Simulation summary

Li2TiB4 (R-3m, rhombohedral) by r2SCAN → energy of formation -0.61 eV per atom
Ba6Pt5Te16 (C2/m, monoclinic) by r2SCAN → volume 34.9 Å³ per atom
(0 1 0) LiCuMgSnS4 surface (Pc, monoclinic) by r2SCAN → surface energy 0.44 J/m²
Cs2MgTe2 (Pnnm, orthorhombic) by r2SCAN+rVV10 → energy of formation -1.16 eV per atom